First-principles data

| crystal | system | theory | remark | core-level Ru 3d5/2 binding energy (from the Fermi level, calibrated to one measured line) [eV] | core-level Ru 3d5/2 binding-energy shift (relative to the substrate's own line) [eV] |
|---|---|---|---|---|---|
| bare Ru(0001) surface | surface Ru atom (bonded to 9 Ru, and to I of the adsorbate; level with the adsorbate-free surface's top heavy atom; one of 11 alike) beside reacted SiI4 (split into Si (on Ru) and 4 × I (on Ru)), θ = 0.99 nm⁻² | RPBE ΔSCF on r2SCAN+rVV10 geometries | its lab check passed, but had no case like this; other products may be lower | 279.73 | -0.27 |